compound  system  method  remark  result
substitutional Ni on the Al site at the Σ3 (112)[1$\bar{1}$0] symmetric tilt grain boundary of CsCl-type RhAl  substituting on the most open Al site, one solute atom per 0.87 nm²  DFT-r2SCAN  not checked against measurements  segregation energy relative to a substitutional site in bulk RhAl (negative = favorable segregation) 0.55 eV
RhAl(110)/O-terminated α-quartz SiO$_{2}$(0001) coincidence interface with Co substituted on Al sites  one solute atom per 1.25 nm², matched at 10:6 surface cells, rotated by 0°, SiO2 strained by 0.9% and -1.1%  DFT-PBEsol  not checked against measurements; an idealized interface, with no sites tried inside the SiO2; the partner has distorted  E$_{seg}$ at the most stable segregation site, relative to a substitutional site in bulk RhAl (negative if bound) 0.43 eV